Calculated properties

1. Sn2S3Te (#166): GGA-PBEsol (remark: doubtful) G_VRH 13.59 GPa, VRH Young's modulus 36.40 GPa, single-crystal elastic constant C11 48.97 GPa, single-crystal elastic constant C12 34.43 GPa, single-crystal elastic constant C13 23.77 GPa, single-crystal elastic constant C33 81.69 GPa